* CNb₂Sn₂ (R-3m, #166), (0001) facet: r²SCAN+rVV10 work function 5.11 eV
* 1T-SiTe₂ (P-3m1, #164), (0001) facet: r²SCAN+D4 work function 5.04 eV
* Al₂MgNi (P4/mmm, #123), (103) facet, NM calculation: r²SCAN work function 4.00 eV
* AuCrIr (P4/nmm, #129), (001) facet: r²SCAN work function 4.39 eV
* CTa₂ (R-3m, #166), (10-17) facet: r²SCAN work function 3.86 eV
* Ir₃RhSi₂ (P2₁/m, #11), (111) facet: r²SCAN work function 5.00 eV
* C₃Mo₂Zr₂ (C2/m, #12), (101) facet: r²SCAN work function 3.71 eV
* IrLiPt₃Zn₃ (R-3m, #166), (01-12) facet: r²SCAN work function 4.70 eV